Crystal, Space group, Functional, Computed band-gap energy (incl. SOC) [eV]
Au2RuLa6, #14, r2SCAN, 0.00
GaZnAuSc, #216, r2SCAN, 0.00